Simulation summary

α-cristobalite SiO2(101) with 4.9 single silanols per nm², reaction O-InMe(dmp)* + NH3 → O-In(NH2)(dmp)* + CH4 (co-reactant's ligand exchange; following O-H* + InMe2(dmp) → O-InMe(dmp)* + CH4; the grafted In is bonded to one O of the surface; dmp = 3-dimethylaminopropyl), 1.63 nm² cell / rev-vdW-DF2//r2SCAN+rVV10 (remark: not checked against measurements) / binding energy of the reactant to the surface (negative if bound): -0.66 eV / E(separated products) − E(separated reactants) at the best site found: -0.60 eV